{"formula": "Ba–S in Al6Ga30N36", "xc": "HSE06 level and multiphonon plus radiative capture, with detailed balance", "temperature of the DLTS peak [K]": 634}
{"formula": "C in Al22Ga9In5N36", "xc": "HSE06 level and multiphonon plus radiative capture, with detailed balance", "temperature of the DLTS peak [K]": 735}